Crystal, Space group, Method, est. first 4f-to-5d transition energy of Ce(III) in absorption [eV]
CaSiN₂ (calcium silicon nitride), "I4̄2d, tetragonal", "r2SCAN+U ΔSCF, scaled to measurement", 2.65